Calculated properties

Compound & Space group & Functional & ΔHf [eV per atom] \\
\hline
HgP2 & No. 33 & DFT-HSE06 & -0.04 \\
In3Al3P5As & P3m1 & PET-OMAD-S (machine-learned potential) & -0.34 \\